Calculated properties

With PET-OMAD-S (machine-learned potential), we obtain for ordered In0.5Ga0.5As0.5Sb0.5 [Pmm2] (-0.75% biaxial strain parallel to (001)) a min. optical phonon freq. at Γ (imag. as negative) of 48.57 1/cm.